First-principles data

| Formula | Space group | System | Method | Remark | Result |
|---|---|---|---|---|---|
| CuCa5O6 | C2/m | - | r²SCAN+U | - | mean atomic volume 13 Å³/atom |
| CoBa2O4 | Pnma | (101) surface | r2SCAN | - | r²SCAN adsorption energy E_ads of molecularly adsorbed H2 -0.10 eV |
| BiNd3O6 | Ia-3 | - | r2SCAN | with spin-orbit coupling | formation energy with respect to competing phases 52 meV atom⁻¹ |
| Ir4BiBa5O18 | P1 | - | PBEsol | - | mean atomic volume 16 Å³/atom |